Computed values

hybrid DFT (HSE06) gives F3KPb (space group No. 62) a volume of 20.0 A^3/atom.